{"formula": "rhombohedral Al2CaS4", "sg": "#166", "xc": "DFT-LDA", "lowest optical phonon at the zone centre (negative if imaginary) [cm⁻¹]": 57.16}
{"formula": "tetragonal Mn3Al2Nb", "sg": "#123", "xc": "r2SCAN meta-GGA", "lowest optical phonon at the zone centre (negative if imaginary) [cm⁻¹]": 128.4}
{"formula": "rhombohedral Nb4Ti", "sg": "#166", "xc": "PET-OMat-S (machine-learned potential)", "lowest optical phonon at the zone centre (negative if imaginary) [cm⁻¹]": 123.7}
{"formula": "tetragonal Cu4Ni", "sg": "#87", "case": "at the lattice parameters of PdCu4", "xc": "PET-OMat-S (machine-learned potential)", "lowest optical phonon at the zone centre (negative if imaginary) [cm⁻¹]": 134.4}
{"formula": "Mg2C3", "sg": "C2/m", "case": "+2.4% uniaxial strain along [001]", "xc": "r2SCAN meta-GGA", "lowest optical phonon at the zone centre (negative if imaginary) [cm⁻¹]": 232.0}
{"formula": "hexagonal Al3PtY3Si2", "sg": "#189", "xc": "DFT (PBEsol)", "lowest optical phonon at the zone centre (negative if imaginary) [cm⁻¹]": 110.0, "resistivity from phonons at 300 K (in the basal plane) [μΩ cm]": 46.58, "resistivity from phonons at 300 K (along c) [μΩ cm]": 61.60, "electron-phonon coupling constant λ": 0.533, "electrons' mean free path at 300 K [nm]": 5.563}
{"formula": "rhombohedral Ga3InP3Sb", "sg": "#160", "case": "(0001)-plane biaxial strain: +1%", "xc": "DFT (PBEsol)", "lowest optical phonon at the zone centre (negative if imaginary) [cm⁻¹]": 42.42}
{"formula": "monoclinic Ga2ScZr6N3", "sg": "#12", "xc": "MACE-MPA-0 (machine-learned potential)", "lowest optical phonon at the zone centre (negative if imaginary) [cm⁻¹]": 63.45}